DFT results

| compound | space group | case | theory | shear modulus μ [GPa] | elastic modulus [GPa] |
|---|---|---|---|---|---|
| Ti2V3Si | No. 194 | without spin polarization | r2SCAN | 54 | 146 |
| WNi2Ir | No. 63 | - | r2SCAN | 112 | 299 |
| KCaCo4As4 | P4/mmm | - | r2SCAN | 32 | 79 |
| PtSiSb | No. 198 | - | r2SCAN | 13 | 37 |
| BiMg2O2(PO4) | Cmcm | - | r²SCAN+rVV10 | 50 | 128 |
| sodium perchlorate (NaClO4) | No. 121 | - | r2SCAN | 13.2 | 34 |
| NiCo2MnO6 | No. 146 | - | r²SCAN+U | 125 | 315 |
| LiAu4 | No. 87 | - | PBE | 28.2 | 78 |